Relaxed structures from a DFT study of Be on Si's site at the C core of the basal 90° Shockley partial in SiC (P63mc)

They can include metastable forms and reference structures, such as a clean host or a free molecule. Learned potentials proposed many of the starting structures, and made any amorphous part.

The defect in the dipole's cell (BeC448Si447), relaxed in r2SCAN:
896
Lattice="19.5527 -20.1928 -1.5565 17.7566 20.1928 1.5522 0 0 12.3107" pbc="T T T"
Si 8.966 -2.384 -0.163
C 8.89 -5.501 -0.059
C 17.575 -17.964 -0.011
Si 19.371 -17.341 -0.005
C 19.453 -15.448 -0.008
Si 15.94 -14.791 -0.009
Si 21.244 -14.824 -0.008
C 15.969 -12.904 -0.01
C 21.282 -12.921 -0.011
Si 14.206 -12.27 -0.011
Si 19.513 -12.287 -0.01
Si 24.853 -12.312 -0.017
C 14.204 -10.4 -0.012
C 19.521 -10.396 -0.011
C 24.865 -10.398 -0.013
Si 12.429 -9.784 -0.013
Si 17.743 -9.765 -0.01
Si 23.084 -9.757 -0.011
Si 28.433 -9.763 -0.015
C 12.412 -7.913 -0.018
C 17.723 -7.875 -0.01
C 23.077 -7.845 -0.01
C 28.442 -7.831 -0.009
Si 8.884 -7.346 -0.033
Si 14.169 -7.274 -0.014
Si 19.49 -7.242 -0.01
Si 24.858 -7.202 -0.009
Si 30.235 -7.209 -0.016
C 14.127 -5.399 -0.014
C 19.44 -5.352 -0.009
C 24.831 -5.287 -0.004
C 30.26 -5.288 -0.02
Si 10.645 -4.871 -0.021
Si 5.411 -4.809 -0.017
Si 15.872 -4.745 -0.011
Si 21.203 -4.708 -0.01
Si 32.082 -4.693 -0.01
Si 26.62 -4.625 0.029
C 10.652 -3.047 -0.013
C 5.489 -2.925 -0.011
C 15.772 -2.856 -0.008
C 21.092 -2.812 -0.013
C 32.161 -2.784 -0.015
Si 3.791 -2.237 0.016
Si 13.977 -2.246 -0.011
Si 19.269 -2.199 -0.008
Si 24.65 -2.124 0.01
Si 30.376 -2.114 -0.027
C 13.764 -0.363 0.009
C 19.065 -0.313 -0.006
C 36.004 -0.303 -0.002
Si 11.946 0.236 0.032
C 26.568 -2.685 0.086
C 4.049 -0.345 0.078
Si 5.933 0.244 0.129
Si 27.184 0.546 0.353
Si 9.394 0.202 1.226
C 8.067 -3.032 1.379
Si 25.071 0.538 1.416
C 8.962 2.099 1.427
C 20.228 -17.979 1.537
C 22.117 -15.465 1.533
C 16.804 -15.431 1.529
Si 23.92 -14.852 1.526
Si 18.585 -14.806 1.529
C 13.325 -12.881 1.529
C 18.622 -12.912 1.528
C 23.952 -12.938 1.524
Si 16.856 -12.279 1.528
Si 22.179 -12.296 1.527
C 11.549 -10.408 1.527
C 16.859 -10.397 1.527
C 22.191 -10.394 1.528
C 27.539 -10.407 1.524
Si 9.773 -9.801 1.525
Si 15.084 -9.771 1.526
Si 20.409 -9.762 1.528
Si 25.761 -9.757 1.526
C 9.765 -7.94 1.514
C 15.063 -7.89 1.524
C 20.393 -7.862 1.529
C 25.762 -7.832 1.529
Si 11.529 -7.316 1.526
Si 16.824 -7.254 1.527
Si 22.168 -7.228 1.529
Si 27.549 -7.192 1.534
C 6.256 -5.456 1.521
C 11.508 -5.459 1.529
C 16.773 -5.37 1.528
C 22.122 -5.331 1.53
C 27.557 -5.269 1.545
Si 8.03 -4.875 1.465
Si 13.239 -4.777 1.526
Si 18.526 -4.726 1.528
Si 23.893 -4.68 1.532
Si 29.384 -4.661 1.533
C 2.887 -2.87 1.547
C 13.166 -2.89 1.534
C 18.415 -2.832 1.529
C 23.782 -2.782 1.533
C 29.453 -2.759 1.533
Si 6.374 -2.357 1.536
Si 11.39 -2.296 1.521
Si 16.606 -2.215 1.533
Si 21.942 -2.177 1.53
Si 33.116 -2.176 1.53
C 16.39 -0.331 1.548
C 21.704 -0.293 1.527
C 33.351 -0.281 1.507
Si 19.897 0.33 1.535
Si 35.161 0.339 1.53
Si 29.929 0.403 1.519
C 14.38 2.18 1.544
C 19.728 2.221 1.537
Si 10.751 2.758 1.517
Si 16.148 2.82 1.54
Si 21.467 2.869 1.537
Si 31.86 2.9 1.545
C 5.246 4.698 1.54
C 10.684 4.665 1.534
C 16.067 4.712 1.54
C 21.397 4.751 1.543
C 31.92 4.782 1.544
Si 7.057 5.307 1.513
Si 12.466 5.314 1.537
Si 17.834 5.355 1.541
Si 23.145 5.408 1.55
Si 28.427 5.464 1.548
C 7.076 7.232 1.53
C 12.442 7.229 1.54
C 17.798 7.251 1.543
C 23.119 7.284 1.547
C 28.426 7.324 1.543
Si 10.653 7.854 1.539
Si 16.011 7.868 1.542
Si 21.34 7.889 1.544
Si 26.651 7.921 1.548
C 10.658 9.775 1.543
C 16.007 9.765 1.544
C 21.329 9.766 1.543
C 26.644 9.779 1.539
Si 14.229 10.401 1.544
Si 19.557 10.397 1.544
Si 24.868 10.388 1.541
C 14.251 12.31 1.548
C 19.572 12.287 1.546
C 24.866 12.252 1.538
Si 16.041 12.928 1.548
Si 21.348 12.901 1.544
C 21.389 14.782 1.547
Si 27.659 -2.103 1.601
C 11.153 -0.408 1.598
C 1.34 -0.317 1.556
Si 3.152 0.303 1.574
Si 14.553 0.287 1.567
C 3.349 2.195 1.556
C 30.083 2.291 1.557
C 24.917 2.384 1.55
Si 5.183 2.796 1.551
Si 26.664 2.999 1.598
C 26.666 4.848 1.572
C 16.095 14.825 1.551
Si 17.893 15.45 1.552
C 18.002 17.347 1.559
Si 16.255 17.993 1.555
C 28.154 -0.241 1.718
C 6.742 -0.522 1.769
C 8.272 -0.526 2.496
Si 8.81 -2.354 2.917
Si 8.884 -7.334 3.049
C 8.88 -5.478 3.026
Si 24.686 -2.126 3.043
C 24.416 -0.24 3
C 30.8 -0.25 3.018
Si 22.554 0.363 3.046
Si 7.945 2.719 2.98
C 7.952 4.645 3.032
C 17.571 -17.964 3.068
Si 19.367 -17.34 3.072
C 19.45 -15.447 3.07
Si 15.95 -14.779 3.069
Si 21.242 -14.822 3.069
C 15.975 -12.897 3.068
C 21.281 -12.92 3.067
Si 14.209 -12.272 3.069
Si 19.511 -12.287 3.068
Si 24.855 -12.313 3.06
C 14.206 -10.402 3.066
C 19.52 -10.396 3.067
C 24.866 -10.399 3.065
Si 12.432 -9.789 3.065
Si 17.741 -9.765 3.067
Si 23.085 -9.758 3.066
Si 28.433 -9.762 3.065
C 12.418 -7.923 3.06
C 17.721 -7.874 3.066
C 23.077 -7.846 3.067
C 28.442 -7.83 3.074
Si 14.172 -7.278 3.062
Si 19.489 -7.242 3.067
Si 24.859 -7.203 3.068
Si 30.235 -7.209 3.076
C 14.134 -5.404 3.061
C 19.437 -5.352 3.068
C 24.834 -5.29 3.068
C 30.262 -5.289 3.084
Si 5.411 -4.815 3.07
Si 10.62 -4.822 3.051
Si 15.873 -4.744 3.067
Si 21.2 -4.71 3.068
Si 32.088 -4.699 3.076
Si 26.622 -4.627 3.074
C 5.495 -2.939 3.082
C 10.578 -2.93 3.06
C 15.773 -2.852 3.071
C 21.086 -2.815 3.067
C 32.178 -2.8 3.08
C 26.575 -2.689 3.075
Si 3.786 -2.246 3.087
Si 13.977 -2.243 3.079
Si 19.264 -2.2 3.069
Si 30.408 -2.12 3.071
C 13.702 -0.364 3.129
C 3.97 -0.349 3.117
C 19.055 -0.315 3.066
C 35.996 -0.302 3.079
Si 0.504 0.322 3.098
Si 17.245 0.312 3.075
Si 32.56 0.368 3.057
C 6.066 2.133 3.075
C 11.661 2.126 3.091
C 17.072 2.205 3.076
C 22.358 2.248 3.078
C 32.706 2.257 3.079
C 27.527 2.376 3.145
Si 2.488 2.831 3.098
Si 13.449 2.782 3.087
Si 18.823 2.844 3.075
Si 24.07 2.935 3.1
Si 34.486 2.874 3.079
Si 29.279 3.003 3.091
C 13.376 4.683 3.079
C 18.742 4.731 3.079
C 24.032 4.802 3.099
C 29.299 4.851 3.083
Si 9.759 5.279 3.068
Si 15.154 5.334 3.08
Si 20.498 5.376 3.081
Si 31.071 5.441 3.082
Si 25.782 5.45 3.105
C 9.757 7.212 3.077
C 15.122 7.239 3.081
C 20.464 7.263 3.082
C 25.77 7.313 3.09
Si 7.978 7.861 3.072
Si 13.331 7.859 3.081
Si 18.681 7.878 3.081
Si 23.993 7.908 3.086
Si 29.311 7.925 3.083
C 13.332 9.768 3.084
C 18.672 9.766 3.083
C 23.984 9.771 3.081
Si 11.553 10.418 3.082
Si 16.898 10.398 3.083
Si 22.211 10.393 3.082
C 11.569 12.345 3.086
C 16.919 12.298 3.086
C 22.217 12.271 3.083
Si 13.367 12.949 3.085
Si 18.7 12.918 3.086
Si 23.991 12.871 3.076
C 18.753 14.808 3.09
C 13.411 14.853 3.087
Si 20.541 15.429 3.089
Si 15.223 15.466 3.089
C 15.325 17.367 3.092
Si 18.912 17.979 3.099
Si 5.769 0.241 3.157
Si 11.816 0.223 3.192
Si 27.865 0.571 3.43
Si 8.344 0.214 4.312
C 8.061 -3.003 4.509
Si 29.981 0.543 4.488
C 8.795 2.084 4.512
C 20.226 -17.978 4.611
Si 22.037 -17.359 4.615
C 22.117 -15.463 4.607
C 16.803 -15.433 4.608
Si 18.584 -14.808 4.609
Si 23.92 -14.85 4.601
C 13.322 -12.887 4.607
C 18.622 -12.913 4.607
C 23.952 -12.937 4.6
Si 16.857 -12.279 4.607
Si 22.179 -12.296 4.604
C 11.55 -10.408 4.604
C 16.859 -10.397 4.606
C 22.191 -10.394 4.605
C 27.538 -10.408 4.601
Si 9.774 -9.803 4.6
Si 15.084 -9.771 4.605
Si 20.41 -9.761 4.605
Si 25.761 -9.756 4.604
C 9.767 -7.943 4.587
C 15.063 -7.89 4.603
C 20.394 -7.861 4.605
C 25.761 -7.83 4.608
Si 11.529 -7.315 4.591
Si 16.824 -7.255 4.604
Si 22.17 -7.225 4.606
Si 27.544 -7.183 4.613
C 6.259 -5.46 4.602
C 11.508 -5.454 4.584
C 16.774 -5.371 4.605
C 22.129 -5.326 4.606
C 27.535 -5.245 4.624
Si 8.025 -4.862 4.563
Si 13.248 -4.793 4.601
Si 18.527 -4.727 4.606
Si 23.905 -4.673 4.605
Si 29.339 -4.612 4.61
C 2.889 -2.864 4.627
C 13.186 -2.916 4.609
C 18.417 -2.834 4.608
C 23.816 -2.766 4.597
C 29.337 -2.632 4.606
Si 11.417 -2.354 4.635
Si 6.381 -2.296 4.619
Si 16.613 -2.217 4.61
Si 21.955 -2.176 4.599
Si 33.127 -2.177 4.611
C 1.355 -0.316 4.646
C 16.415 -0.331 4.613
C 21.709 -0.293 4.578
C 33.353 -0.282 4.608
Si 14.595 0.287 4.627
Si 19.9 0.33 4.595
Si 35.159 0.339 4.619
Si 25.119 0.394 4.593
C 3.364 2.189 4.64
C 14.399 2.182 4.618
C 19.724 2.221 4.612
C 24.96 2.287 4.629
C 30.137 2.389 4.622
Si 10.687 2.683 4.609
Si 5.204 2.781 4.635
Si 16.159 2.824 4.616
Si 21.462 2.869 4.614
Si 31.893 2.941 4.62
C 10.653 4.624 4.613
C 5.253 4.688 4.62
C 16.072 4.715 4.617
C 21.395 4.752 4.62
C 26.663 4.835 4.647
C 31.938 4.809 4.62
Si 7.064 5.293 4.593
Si 12.45 5.294 4.617
Si 17.837 5.356 4.618
Si 23.139 5.42 4.626
Si 28.426 5.453 4.631
C 7.078 7.224 4.607
C 12.435 7.218 4.618
C 17.8 7.252 4.62
C 23.116 7.291 4.624
C 28.426 7.318 4.623
Si 10.651 7.854 4.616
Si 16.012 7.869 4.62
Si 21.338 7.892 4.622
Si 26.651 7.92 4.626
C 10.658 9.776 4.619
C 16.007 9.766 4.621
C 21.328 9.768 4.621
C 26.644 9.777 4.617
Si 14.229 10.403 4.622
Si 19.556 10.397 4.622
Si 24.869 10.389 4.619
C 14.251 12.313 4.624
C 19.571 12.287 4.624
C 24.868 12.257 4.615
Si 16.041 12.929 4.625
Si 21.347 12.9 4.623
C 16.095 14.826 4.627
C 21.389 14.78 4.626
Si 17.893 15.451 4.629
C 18.001 17.35 4.636
Si 16.253 17.994 4.633
Si 27.387 -2.074 4.668
C 6.592 -0.401 4.701
Si 3.18 0.299 4.674
Si 26.667 2.98 4.671
C 11.036 -0.525 4.846
C 26.898 -0.234 4.781
C 9.494 -0.551 5.524
Si 8.988 -2.378 5.983
C 17.575 -17.964 6.145
Si 19.371 -17.341 6.15
C 19.453 -15.448 6.148
Si 15.94 -14.792 6.146
Si 21.244 -14.824 6.147
C 15.969 -12.904 6.145
C 21.283 -12.921 6.145
Si 14.206 -12.27 6.144
Si 19.513 -12.288 6.145
Si 24.854 -12.312 6.138
C 14.205 -10.4 6.143
C 19.521 -10.396 6.144
C 24.865 -10.398 6.142
Si 12.429 -9.785 6.142
Si 17.743 -9.765 6.144
Si 23.084 -9.757 6.144
Si 28.433 -9.763 6.141
C 12.412 -7.915 6.137
C 17.723 -7.875 6.142
C 23.077 -7.845 6.145
C 28.442 -7.831 6.147
Si 8.885 -7.346 6.124
Si 14.171 -7.279 6.142
Si 19.491 -7.242 6.144
Si 24.858 -7.202 6.147
Si 30.235 -7.209 6.139
C 8.893 -5.5 6.098
C 14.133 -5.406 6.144
C 19.441 -5.353 6.144
C 30.26 -5.288 6.135
Si 10.649 -4.874 6.142
Si 5.411 -4.808 6.139
Si 15.876 -4.749 6.146
Si 21.204 -4.709 6.144
Si 32.082 -4.693 6.145
C 5.49 -2.924 6.145
C 15.782 -2.86 6.15
C 21.095 -2.812 6.14
C 32.161 -2.784 6.141
Si 19.273 -2.2 6.143
Si 30.376 -2.115 6.128
C 19.076 -0.314 6.142
C 24.255 -0.261 6.104
C 30.641 -0.219 6.082
Si 17.261 0.312 6.147
Si 22.496 0.356 6.129
Si 32.502 0.375 6.128
C 11.688 2.13 6.148
Si 7.959 2.719 6.103
C 7.956 4.647 6.13
Si 9.759 5.286 6.148
Si 7.978 7.862 6.149
C 24.831 -5.287 6.151
Si 26.62 -4.625 6.184
C 10.665 -3.048 6.159
C 26.568 -2.685 6.241
Si 13.991 -2.253 6.155
Si 3.792 -2.236 6.172
Si 24.65 -2.124 6.165
C 13.798 -0.369 6.164
C 4.052 -0.344 6.233
C 36.003 -0.303 6.153
Si 0.498 0.324 6.172
C 6.097 2.142 6.191
C 17.072 2.204 6.157
C 22.35 2.247 6.15
C 32.696 2.258 6.157
C 27.516 2.357 6.222
Si 13.459 2.791 6.152
Si 18.823 2.842 6.155
Si 24.065 2.938 6.151
Si 34.483 2.871 6.16
Si 29.27 2.956 6.176
C 13.382 4.69 6.154
C 18.742 4.73 6.158
C 24.03 4.803 6.158
C 29.293 4.823 6.168
Si 15.156 5.336 6.155
Si 20.498 5.375 6.16
Si 25.782 5.448 6.179
Si 31.064 5.431 6.161
C 9.756 7.217 6.151
C 15.124 7.24 6.157
C 20.464 7.262 6.161
C 25.77 7.311 6.167
Si 13.332 7.857 6.157
Si 18.681 7.878 6.16
Si 23.993 7.907 6.163
Si 29.311 7.926 6.16
C 13.334 9.766 6.159
C 18.672 9.765 6.161
C 23.984 9.771 6.158
Si 11.555 10.413 6.16
Si 16.898 10.398 6.161
Si 22.211 10.393 6.16
C 11.575 12.333 6.164
C 16.918 12.298 6.164
C 22.218 12.271 6.16
Si 13.37 12.946 6.165
Si 18.7 12.919 6.164
Si 23.993 12.87 6.156
C 13.417 14.849 6.168
C 18.753 14.81 6.167
Si 20.541 15.431 6.167
Si 15.226 15.465 6.168
C 15.331 17.365 6.172
Si 18.913 17.98 6.179
Si 5.937 0.245 6.291
Si 11.991 0.231 6.265
Si 27.183 0.545 6.509
Si 9.45 0.203 7.389
C 8.073 -3.024 7.526
Si 8.033 -4.87 7.618
Si 25.07 0.538 7.571
C 8.969 2.097 7.578
C 20.228 -17.979 7.692
C 22.118 -15.465 7.688
C 16.804 -15.431 7.684
Si 23.921 -14.852 7.681
Si 18.585 -14.807 7.685
C 13.325 -12.881 7.684
C 18.622 -12.912 7.684
C 23.953 -12.939 7.679
Si 16.857 -12.279 7.683
Si 22.179 -12.296 7.683
C 11.549 -10.409 7.682
C 16.86 -10.398 7.682
C 22.191 -10.395 7.683
C 27.539 -10.407 7.679
Si 9.773 -9.802 7.68
Si 15.084 -9.773 7.683
Si 20.409 -9.763 7.683
Si 25.761 -9.757 7.681
C 9.765 -7.941 7.669
C 15.064 -7.892 7.681
C 20.393 -7.863 7.684
C 25.762 -7.832 7.685
Si 11.53 -7.319 7.683
Si 16.826 -7.26 7.681
Si 22.168 -7.228 7.684
Si 27.549 -7.192 7.69
C 6.258 -5.454 7.675
C 11.51 -5.464 7.687
C 16.78 -5.38 7.68
C 22.122 -5.331 7.685
C 27.557 -5.268 7.701
Si 13.24 -4.784 7.681
Si 18.531 -4.729 7.683
Si 23.893 -4.68 7.687
Si 29.384 -4.661 7.688
C 2.886 -2.87 7.701
C 13.174 -2.902 7.691
C 18.427 -2.837 7.682
C 23.782 -2.782 7.688
C 29.453 -2.759 7.689
Si 6.378 -2.353 7.689
Si 11.406 -2.264 7.706
Si 16.624 -2.222 7.687
Si 21.942 -2.178 7.685
Si 33.116 -2.177 7.685
C 1.339 -0.316 7.71
C 16.439 -0.335 7.688
C 21.704 -0.294 7.682
C 33.351 -0.281 7.662
Si 3.151 0.304 7.728
Si 14.611 0.288 7.688
Si 19.898 0.329 7.689
Si 35.161 0.339 7.685
Si 29.929 0.402 7.674
C 3.349 2.195 7.71
C 14.38 2.172 7.698
C 19.728 2.22 7.693
C 30.083 2.29 7.712
C 24.916 2.384 7.706
Si 5.183 2.797 7.706
Si 10.76 2.764 7.696
Si 16.145 2.819 7.698
Si 21.466 2.868 7.693
Si 31.86 2.9 7.7
C 5.247 4.699 7.695
C 10.68 4.676 7.681
C 16.067 4.711 7.695
C 21.397 4.75 7.699
C 26.666 4.848 7.727
C 31.92 4.782 7.699
Si 7.059 5.305 7.669
Si 12.465 5.311 7.697
Si 17.833 5.354 7.697
Si 23.145 5.407 7.705
Si 28.426 5.464 7.703
C 7.076 7.231 7.685
C 12.443 7.229 7.696
C 17.798 7.25 7.698
C 23.119 7.284 7.702
C 28.426 7.324 7.698
Si 10.654 7.852 7.694
Si 16.01 7.867 7.699
Si 21.34 7.889 7.7
Si 26.651 7.921 7.703
C 10.658 9.775 7.698
C 16.007 9.764 7.7
C 21.329 9.766 7.699
C 26.644 9.778 7.695
Si 14.229 10.4 7.7
Si 19.558 10.397 7.7
Si 24.868 10.388 7.697
C 14.251 12.31 7.703
C 19.572 12.287 7.702
C 24.867 12.253 7.693
Si 16.041 12.928 7.703
Si 21.349 12.901 7.7
C 16.095 14.825 7.707
C 21.39 14.782 7.702
Si 17.893 15.45 7.708
C 18.001 17.347 7.714
Si 16.255 17.994 7.711
Si 27.659 -2.103 7.756
C 11.201 -0.406 7.787
Si 26.664 2.999 7.753
C 6.751 -0.519 7.924
C 28.155 -0.241 7.873
C 8.285 -0.524 8.642
Si 8.816 -2.351 9.068
Si 7.948 2.713 9.135
C 17.571 -17.964 9.224
Si 19.367 -17.34 9.228
C 19.45 -15.448 9.225
Si 15.95 -14.779 9.224
Si 21.242 -14.823 9.225
C 15.976 -12.897 9.223
C 21.281 -12.92 9.222
Si 14.209 -12.273 9.224
Si 19.512 -12.287 9.223
Si 24.856 -12.314 9.216
C 14.207 -10.403 9.222
C 19.52 -10.396 9.223
C 24.866 -10.399 9.22
Si 12.432 -9.79 9.22
Si 17.742 -9.767 9.222
Si 23.085 -9.758 9.222
Si 28.433 -9.763 9.221
C 12.419 -7.925 9.216
C 17.721 -7.876 9.222
C 23.077 -7.846 9.223
C 28.442 -7.83 9.229
Si 8.884 -7.333 9.203
Si 14.172 -7.278 9.219
Si 19.49 -7.243 9.223
Si 24.859 -7.203 9.224
Si 30.235 -7.21 9.231
C 8.88 -5.477 9.179
C 14.136 -5.403 9.219
C 19.439 -5.354 9.224
C 24.833 -5.29 9.224
C 30.262 -5.289 9.24
Si 5.411 -4.814 9.224
Si 10.62 -4.818 9.206
Si 15.886 -4.762 9.222
Si 21.201 -4.71 9.224
Si 32.088 -4.7 9.231
Si 26.622 -4.627 9.229
C 5.495 -2.939 9.234
C 10.575 -2.937 9.211
C 15.806 -2.884 9.225
C 21.088 -2.816 9.224
C 32.178 -2.8 9.236
C 26.575 -2.689 9.23
Si 14.017 -2.292 9.225
Si 3.786 -2.246 9.24
Si 19.268 -2.202 9.226
Si 24.685 -2.126 9.198
Si 30.408 -2.12 9.227
C 13.985 -0.452 9.241
C 19.061 -0.317 9.225
C 35.996 -0.302 9.234
C 24.415 -0.24 9.156
C 30.8 -0.249 9.173
Si 17.253 0.31 9.232
Si 22.552 0.362 9.203
Si 32.56 0.368 9.212
C 6.064 2.133 9.228
C 11.62 2.151 9.243
C 17.07 2.202 9.232
C 22.357 2.247 9.234
C 32.706 2.257 9.234
Si 13.397 2.74 9.239
Si 18.821 2.843 9.231
Si 34.486 2.874 9.235
Si 29.279 3.003 9.246
C 7.953 4.643 9.187
C 13.373 4.67 9.233
C 18.741 4.729 9.234
C 29.299 4.851 9.238
Si 9.76 5.28 9.224
Si 15.144 5.325 9.235
Si 20.497 5.375 9.237
Si 31.071 5.441 9.238
C 9.756 7.214 9.232
C 15.121 7.236 9.237
C 20.463 7.262 9.238
C 25.77 7.313 9.246
Si 7.978 7.862 9.227
Si 13.331 7.857 9.237
Si 18.681 7.878 9.237
Si 23.993 7.908 9.241
Si 29.311 7.924 9.238
C 13.332 9.768 9.239
C 18.672 9.765 9.238
C 23.984 9.771 9.236
Si 11.553 10.417 9.238
Si 16.898 10.398 9.239
Si 22.211 10.393 9.237
C 11.569 12.344 9.241
C 16.919 12.298 9.241
C 22.218 12.272 9.238
Si 13.367 12.949 9.241
Si 18.7 12.918 9.241
Si 23.992 12.873 9.232
C 18.753 14.808 9.245
C 13.411 14.852 9.242
Si 20.54 15.429 9.244
Si 15.223 15.466 9.245
C 15.325 17.367 9.247
C 3.968 -0.348 9.269
Si 5.767 0.243 9.308
Si 0.504 0.322 9.253
C 27.527 2.376 9.3
Si 2.488 2.831 9.252
Si 24.069 2.934 9.255
C 24.032 4.802 9.254
Si 25.782 5.45 9.261
Si 18.911 17.98 9.254
Be 11.414 0.351 9.381
Si 27.865 0.57 9.585
Si 8.343 0.21 10.476
Si 29.981 0.543 10.643
C 9.766 -7.943 10.742
Si 11.528 -7.314 10.746
C 11.506 -5.456 10.738
Si 8.023 -4.861 10.716
C 8.057 -3.003 10.66
C 21.707 -0.294 10.737
Si 25.118 0.394 10.748
C 8.788 2.082 10.672
Si 10.687 2.683 10.74
Si 7.066 5.292 10.747
C 20.227 -17.978 10.766
Si 22.038 -17.359 10.77
C 22.117 -15.464 10.762
C 16.803 -15.433 10.763
Si 23.92 -14.85 10.756
Si 18.584 -14.808 10.764
C 13.322 -12.887 10.763
C 18.622 -12.913 10.763
C 23.952 -12.938 10.755
Si 16.857 -12.279 10.763
Si 22.179 -12.296 10.76
C 11.55 -10.408 10.759
C 16.859 -10.397 10.762
C 22.191 -10.395 10.761
C 27.538 -10.407 10.756
Si 9.773 -9.803 10.755
Si 15.084 -9.771 10.761
Si 20.41 -9.762 10.761
Si 25.76 -9.756 10.759
C 15.063 -7.89 10.759
C 20.394 -7.861 10.762
C 25.761 -7.83 10.763
Si 16.825 -7.258 10.763
Si 22.17 -7.225 10.762
Si 27.544 -7.183 10.768
C 6.258 -5.46 10.757
C 16.778 -5.378 10.765
C 22.128 -5.326 10.763
C 27.535 -5.245 10.78
Si 13.238 -4.781 10.754
Si 18.528 -4.729 10.763
Si 23.905 -4.673 10.761
Si 29.339 -4.612 10.765
C 2.889 -2.864 10.781
C 13.169 -2.898 10.754
C 18.421 -2.836 10.766
C 23.816 -2.766 10.754
C 29.336 -2.632 10.761
Si 6.378 -2.294 10.77
Si 11.39 -2.296 10.768
Si 16.617 -2.222 10.767
Si 21.954 -2.176 10.757
Si 33.127 -2.177 10.766
Si 27.387 -2.074 10.823
C 6.58 -0.4 10.847
C 1.355 -0.317 10.8
C 16.425 -0.335 10.775
C 33.354 -0.282 10.763
Si 3.181 0.298 10.827
Si 14.592 0.295 10.798
Si 19.895 0.329 10.756
Si 35.159 0.339 10.775
C 3.364 2.189 10.795
C 14.387 2.176 10.772
C 19.723 2.22 10.769
C 24.96 2.287 10.785
C 30.137 2.389 10.777
Si 5.204 2.781 10.789
Si 16.148 2.82 10.768
Si 21.461 2.868 10.77
Si 31.893 2.941 10.775
Si 26.667 2.98 10.827
C 10.645 4.635 10.775
C 5.254 4.688 10.775
C 16.069 4.711 10.772
C 21.394 4.751 10.775
C 26.663 4.835 10.802
C 31.938 4.809 10.776
Si 12.445 5.289 10.766
Si 17.834 5.354 10.773
Si 23.139 5.419 10.781
Si 28.426 5.453 10.786
C 7.079 7.224 10.762
C 12.435 7.217 10.773
C 17.799 7.25 10.775
C 23.115 7.291 10.78
C 28.426 7.318 10.779
Si 10.651 7.852 10.771
Si 16.011 7.867 10.774
Si 21.338 7.892 10.777
Si 26.651 7.92 10.782
C 10.657 9.775 10.775
C 16.007 9.765 10.776
C 21.328 9.768 10.776
C 26.644 9.776 10.772
Si 14.229 10.403 10.777
Si 19.556 10.397 10.777
Si 24.869 10.389 10.774
C 14.251 12.312 10.779
C 19.571 12.287 10.779
C 24.868 12.257 10.77
Si 16.041 12.929 10.78
Si 21.347 12.9 10.778
C 16.095 14.826 10.783
C 21.388 14.78 10.78
Si 17.893 15.451 10.784
C 18.001 17.35 10.791
Si 16.253 17.994 10.788
C 26.897 -0.234 10.936
C 10.927 -0.504 11.005
C 9.433 -0.56 11.735
C 30.641 -0.219 12.237
C 24.256 -0.26 12.26
Si 0.499 0.323 12.327
Si 17.244 0.312 12.318
Si 22.496 0.356 12.286
Si 32.502 0.375 12.283
C 6.094 2.142 12.347
C 11.681 2.136 12.301
C 17.067 2.203 12.311
C 22.35 2.248 12.306
C 32.696 2.258 12.312
Si 7.955 2.721 12.254
Si 13.452 2.792 12.303
Si 18.821 2.841 12.31
Si 24.066 2.938 12.307
Si 34.483 2.871 12.316
Si 29.27 2.956 12.331
C 7.955 4.648 12.288
C 13.38 4.69 12.309
C 18.741 4.729 12.312
C 24.03 4.803 12.314
C 29.293 4.823 12.324
Si 9.758 5.287 12.303
Si 15.154 5.335 12.309
Si 20.497 5.374 12.314
Si 25.782 5.448 12.334
Si 31.064 5.431 12.316
C 9.756 7.218 12.312
C 15.123 7.24 12.313
C 20.463 7.262 12.316
C 25.77 7.311 12.322
Si 7.977 7.862 12.305
Si 13.332 7.856 12.31
Si 18.681 7.878 12.315
Si 23.993 7.907 12.318
Si 29.311 7.926 12.315
C 13.334 9.766 12.314
C 18.672 9.765 12.316
C 23.984 9.771 12.314
Si 11.555 10.412 12.315
Si 16.897 10.398 12.316
Si 22.211 10.393 12.315
C 11.575 12.333 12.319
C 16.918 12.298 12.319
C 22.217 12.271 12.315
Si 13.37 12.946 12.32
Si 18.7 12.919 12.319
Si 23.992 12.87 12.311
C 13.417 14.849 12.324
C 18.753 14.81 12.322
Si 20.541 15.431 12.322
Si 15.226 15.465 12.323
C 15.332 17.365 12.327
Si 18.913 17.98 12.334
C 27.516 2.357 12.377
